At the r²SCAN level, neutral antisite I on the Pb sublattice (8-fold site) in F7 I1 Pb4 (space group Cmcm) (24-atom cell) (remark: doubtful: the cell's symmetry or starting geometry may have kept it from a lower structure) shows a calculated largest spacing between adjacent energy levels near the Fermi level of 2.067 eV and a calculated gap between the highest occupied and lowest unoccupied levels of 0.893 eV.